Q: What does r2SCAN+rVV10 give for Pm$\bar{3}$m ScAl$_3$ (110) deposited on P6$_3$/mmc SrAgP (10$\bar{1}$0)?
A: The shortest distance across is 2.36 Å and the interface dipole is 0.241 eV.

Q: What does r2SCAN+rVV10 give for Pbca HfO$_2$ (011) deposited on Fm$\bar{3}$m Rb$_2$Se (111)?
A: The work of separation is 1.08 J/m², the shortest distance across is 2.56 Å and the interface dipole is 2.12 eV.

Task: estimate the r2SCAN+rVV10 result for Pm$\bar{3}$n W (100) deposited on P4$_2$/mnm MgF$_2$ (110).
Answer: shortest distance across 2.21 Å and interface dipole 0.214 eV

Task: estimate the r2SCAN with hybrid band edges result for a-Ge$_{0.9}$Si$_{0.1}$O$_{1.71}$N$_{0.19}$ on top of GaN (remark: a learned potential made the glass; this method failed a lab check: barrier for electrons).
Answer: electron barrier 1.05 eV

Task: estimate the HSE06 with spin–orbit coupling result for GaN/In$_x$Al$_{1-x}$N (x = 0.375), (10$\bar{1}$0) orientation, at the in-plane lattice constant of GaN.
Answer: calculated first layer's gap 3.22 eV and calculated second layer's gap 2.91 eV

Q: What does r2SCAN with HSE06 band edges give for Ti2AlC on InAlP2(001) (remark: this method failed a lab check: a barrier's change between two contacts on one III–V crystal; this method failed a lab check: a barrier's change between two nitrides or other such compounds on Si or Ge)?
A: The electron barrier is 0.928 eV and the hole barrier is 1.30 eV.

Q: What does r2SCAN+rVV10 with HSE06 band edges give for Fm-3m Pd(111) on I4122 CdAs2(100), fit 2 (remark: this method failed a lab check: a barrier's change between two metals on one substrate)?
A: The electron barrier is 0.0942 eV and the hole barrier is 0.815 eV.

Task: estimate the DFT-r2SCAN result for Sr$_2$Hf$_7$O$_{16}$ (R$\bar{3}$).
Answer: calculated least direct gap 5.28 eV

Q: What does r2SCAN+rVV10 give for P4/mmm Ba$_2$Nb$_5$O$_9$ (001) deposited on I$\bar{4}$2d CuPN$_2$ (101) (remark: this method failed a lab check: work of separation)?
A: The work of separation is 2.13 J/m².

Q: What does r2SCAN+rVV10 give for P6$_3$/mmc Sm (0001) deposited on Im$\bar{3}$m W (110)?
A: The work of separation is 3.44 J/m², the shortest distance across is 2.87 Å and the contact potential is -1.60 eV.

Task: estimate the r2SCAN+rVV10 result for Fm$\bar{3}$m HfB$_{12}$ (100) deposited on Cmcm ZrSi (010).
Answer: work of separation 3.17 J/m², shortest distance across 2.08 Å and contact potential -0.375 eV

Task: estimate the r2SCAN+rVV10 with HSE06 band edges result for I4$_1$/amd LuVO$_4$ (100) covered by R$\bar{3}$m NaYS$_2$ (0001).
Answer: valence offset (film less substrate) 3.47 eV and conduction offset (film less substrate) 2.23 eV

Q: What does r2SCAN+rVV10 give for P6$_3$/mmc WSe$_2$ (0001) deposited on P6$_3$mc PbI$_2$ (0001) [4H polytype]?
A: The work of separation is 0.210 J/m², the shortest distance across is 3.75 Å and the interface dipole is 0.0487 eV.

Task: estimate the r2SCAN with HSE06 band edges result for the ZrC/ZnS (110) metal-semiconductor junction (remark: this method failed a lab check: a barrier's change between two contacts on one III–V crystal; this method failed a lab check: a barrier's change between two nitrides or other such compounds on Si or Ge).
Answer: electron barrier 1.07 eV and hole barrier 2.29 eV

Task: estimate the DFT-r2SCAN result for the interface between Au$_3$Nb and a-ZrO$_2$ (remark: a learned potential made the glass).
Answer: work function of the parted electrode 4.63 eV and unrelaxed work of separation 0.759 J/m²

Task: estimate the r2SCAN+rVV10 with HSE06 band edges result for Fm$\bar{3}$m CaO (100) covered by I4/mmm Sr$_4$As$_2$O (001).
Answer: valence offset (film less substrate) 2.61 eV and conduction offset (film less substrate) -0.953 eV